Calculated properties

| Compound | Space group | Functional | Magnetization M [μ_B/atom] |
|---|---|---|---|
| orthorhombic sodium tetrachloroferrate(III) | Cmc21 | r²SCAN+U+rVV10 | 0.00 |